Simulation summary

According to r²SCAN, Pt2Cu (space group Pnma, orthorhombic) has a shear modulus of 77 GPa and a Young's modulus of 207 GPa.